DFT (r2SCAN) gives TmPdZn in #189 a phonon-limited resistivity at 300 K of 52.7 μΩ cm.

r²SCAN+rVV10 gives MgIn2SnAs4 in #121 a bulk modulus of 58 GPa.